DFT results

With vdW-DF-cx, we obtain for Sr4Ag3AuBi4 (Cm) (remark: doubtful: it includes the strain energy of another functional's geometry) an energy of mixing from SrAuBi and SrAgBi in the P63mc structure of 0.359 meV/atom.